DFT results

Task: estimate the mBEEF result for Bi substituting for Sn in SnGe2Si5 [P-42m] (1 in 4) (remark: doubtful).
Answer: net spin moment of the cell 0.399 μB and largest spin moment on one atom 0.008 μB

Task: estimate the r2SCAN result for Sb substituting for Te (3-fold site) in BiTeO4 [P1] (1 in 8).
Answer: net spin moment of the cell 1 μB and largest spin moment on one atom 0.148 μB

Task: estimate the WC result for V substituting for Si in alpha-quartz SiO2 [P3221] (1 in 9).
Answer: net spin moment of the cell 1 μB and largest spin moment on one atom 0.685 μB

Task: estimate the r2SCAN result for iron on the tin site in ordered Sn0.25Ge0.25Si0.5O2 [P2, #3] (1 in every 4 substituted).
Answer: net spin moment of the cell 4 μB and largest spin moment on one atom 3.241 μB

Task: estimate the PBEsol result for phosphorus on the oxygen site (3-fold site) in β-boron oxide [Cmc21, #36] (1 in every 18 substituted) (remark: doubtful: the cell isn't fully relaxed).
Answer: net spin moment of the cell 1 μB and largest spin moment on one atom 0.300 μB

Task: estimate the vdW-DF-C09 result for nitrogen on the oxygen site in RbAgO2 [Cmcm, #63] (1 in every 16 substituted).
Answer: net spin moment of the cell 1 μB and largest spin moment on one atom 0.771 μB

Q: What does HISS give for gold on the zinc site in ordered Mg0.25Hg0.5Zn0.25S [R3m, #160] (1 in every 4 substituted) (remark: doubtful)?
A: The net spin moment of the cell is 1 μB.

Q: What does HISS give for Y5ErO9 [P31m, #157] (middle impurity pair)?
A: The net spin moment of the cell is 6 μB and the largest spin moment on one atom is 2.957 μB.

Task: estimate the PBEsol result for a neutral Cl vacancy in RbMgBiCl6 [P312] (27-atom cell).
Answer: net spin moment of the cell 1 μB and largest spin moment on one atom 0.293 μB

Task: estimate the r2SCAN result for neutral indium on the arsenic site (site 3 of 3) in ordered In0.5Ga0.5As0.5Sb0.5 [Pmm2, #25] (24 atoms/cell) (remark: doubtful).
Answer: net spin moment of the cell 0.296 μB and largest spin moment on one atom 0.037 μB

Q: What does PBEsol give for cobalt on the zinc site in zinc oxide (ZnO) (1 in every 24 substituted)?
A: The net spin moment of the cell is 3.074 μB and the largest spin moment on one atom is 2.413 μB.

Task: estimate the r²SCAN+rVV10 result for nitrogen on the oxygen site (site 1 of 3) in Sr2CoReO6 [P21/c, #14] (1 in every 24 substituted) (remark: not the ground state).
Answer: net spin moment of the cell 9 μB and largest spin moment on one atom 2.596 μB